- Fe2RuSn3 in Imma: DFT-PBEsol mean distance from Ru to its 10 nearest neighbours 2.691 Å
- Cd3AsCl2Br in Pm, Te substituting for Cl (2-fold site), 1 in 8: DFT-PBEsol computed widest gap near the Fermi level 0.581 eV, computed gap between filled and empty levels 0.000 eV
- MgCaSbI, Bi-on-Ca substitution in a sheet, site fraction 1/8: hybrid DFT (HSE06) computed widest gap near the Fermi level 1.292 eV, computed gap between filled and empty levels 0.000 eV
- WNb2S4Se2 in Cm, no. 8: HSE06+D3(BJ) density of states within about 0.2 eV of the Fermi level 0.483 states/eV per atom
- BiLa6As3Te2 in P-1, no. 2: TM density of states within about 0.4 eV of the Fermi level 0.386 states/eV per atom
- SnSi5Ge6 in P2, no. 3, P-on-Ge substitution (next to 3 Si and 1 Sn), site fraction 1/12: DFT (r2SCAN) (remark: doubtful) substitution energy 0.40 eV
- PdAg3PtNb in Pm, no. 6: HSEsol computed band gap 0.00 eV
- CuRuCaSi2, (100)-oriented slab, approx. thickness 8 Å, Mg instead of the outermost Ca: BLYP work function 3.88 eV
- ScSCl in Pmmn, no. 59: GW (G0W0 from r²SCAN) computed smallest direct gap 3.875 eV
- YGeS in I4/mmm, no. 139: TM density of states within about 0.4 eV of the Fermi level 0.364 states/eV per atom
- MnFe3Se4 in P-42m: rev-vdW-DF2 density of states within about 0.4 eV of the Fermi level 1.009 states/eV per atom, spin polarisation near the Fermi level -27.79 %, largest spin moment on one atom 2.171 μB
- SrCa5O6 in C2/m, (010) surface, 5.1 Å film: GW (G0W0 from r²SCAN) computed band gap 3.07 eV
- W2Si in I4/mcm, neutral W vacancy, 24-atom cell, Si-rich: PET-OMat-S (machine-learned potential) formation energy 1.44 eV
- SnAu2 in I4/mmm, no. 139, (001) surface plane, 12.7 Å thick film: hybrid DFT (HSE06) (remark: doubtful: it includes the strain energy of another functional's geometry) surface energy 0.96 J/m2
- Ta3Ni in Pm-3n, Au substituting for Ni, 1 in 8: optPBE-vdW density of states within about 0.4 eV of the Fermi level 1.072 states/eV per atom
- 211 MAX phase AlTi2C: r²SCAN+rVV10 density of states within about 0.4 eV of the Fermi level 0.365 states/eV per atom
- Pt3SrSi2 in P6_3/mmc, no. 194: r²SCAN+SOC density of states within about 0.4 eV of the Fermi level 0.356 states/eV per atom
- Ag2MgSiS4 in I-42m, no. 121: hybrid DFT (HSE06) computed widest gap near the Fermi level 2.623 eV, computed gap between filled and empty levels 2.623 eV
- Co2ZrY in P4/mmm, no. 123, (110) surface plane, 6.8 Å thick film: DFT-PBEsol mean distance to the nearest neighbour 2.632 Å, distance between the film's outermost nuclei 4.978 Å, shortest distance between two atoms 2.488 Å
- TaTi2Ge in P4/mmm, no. 123, Pb-on-Ge substitution, site fraction 1/8: MS0 density of states within about 0.4 eV of the Fermi level 0.794 states/eV per atom
- Co4B6O13 in I-43m, no. 217, S-on-O substitution (4-fold site), site fraction 1/26: PBEsol+U (remark: not the ground state) net spin moment of the cell 24 μB, largest spin moment on one atom 2.714 μB
- Rb2O, (10-10)-oriented slab, approx. thickness 14 Å, K instead of the outermost Rb: hybrid DFT (HSE06) computed smallest direct gap 1.006 eV
- InNa5S4 in P2_1/m, no. 11, neutral Na vacancy (site 3 of 4), periodic cell with 40 atoms: DFT (r2SCAN) mean outward shift of the defect site's first shell of neighbours 0.156 Å, largest shift of a host atom 0.486 Å
- Au3Nb13 in Pmmm, no. 47, neutral Nb vacancy (site 4 of 6), periodic cell with 32 atoms: r²SCAN+rVV10 density of states within about 0.4 eV of the Fermi level 0.991 states/eV per atom